Computed values

SCAN+rVV10 run on Zn2HgS2Se(11-20) surface in P3m1, 9.9 Å slab (remark: doubtful: it includes the strain energy of another functional's geometry) finished: surface energy γ = 0.44 J m⁻²